First-principles data

HSE06 on r²SCAN geometries gives crystalline InGaZnO4 (R3m) at a substitutional Si doping level of 3.1×10²¹/cm³ (In-site fraction 25%) (crystal with Ga and Zn in separate layers, periodic array of neutral dopants, at the undoped r2SCAN lattice, no spin-orbit coupling) (remark: not checked against measurements) an electron–dopant coupling strength (RMS matrix element × cell volume, Δk = 1.12 Å⁻¹, 2.69 eV from the CB edge) of 19 eV Å³.

RPA+rSE@PBEsol//r²SCAN+rVV10 gives CO on α-cristobalite SiO2(101) with 2.4 trimethylsiloxy and 2.4 OH groups per nm² (coverage 0.61 per nm², intact) (remark: not checked against measurements; one of several forms of this termination) an adsorption energy (negative if bound) of -0.25 eV.

r²SCAN+rVV10 predicts that an As atom (bonded to 3 H, and to Ni of the surface) of intact adsorbed AsH3 on bare NiAl(110) (coverage 1.08 per nm²) (remark: at best metastable, as a reacted form is lower) has an As-H bond distance of 1.51 Å, a length of the As-Ni bond to the substrate of 2.30 Å and a height above the topmost non-hydrogen atom of the adsorbate-free surface of 2.3 Å.

one-shot HSE06 on r²SCAN+rVV10 orbitals and geometries gives a free-standing (010) film of 6 cation layers cut from monoclinic (P21/c) Hf0.5Zr0.5O2 (Hf and Zr in alternate planes, with 1 HF taken up on each face per 27 Å² cell) (remark: not checked against measurements) an E_surf (mean of both faces, relative to the crystal and free HF at 0 K) of 0.3 J m⁻², an E − E_ref (ref.: bulk monoclinic P21/c with isolated HF at 0 K) of 86.6 meV per cation and an E_ads per HF on the clean slab (negative if exothermic) of -1.728 eV.